Simulation summary

| Compound | Space group | Case | Theory | Theoretical electronic band gap [eV] |
|---|---|---|---|---|
| Ga2Al7P3As6 | Cm, monoclinic | -1.5% strain applied along the [100] axis | HSE06@PBE | 1.89 |
| ordered InSe0.5S0.5 | P-6m2, hexagonal | - | LDA | 0.22 |
| W5Nb | Cmmm, orthorhombic | - | PBEsol | 0.00 |
| HfZrS2Se2 | P3m1 | +1.2% biaxial strain in the (0001) plane | LDA | 0.41 |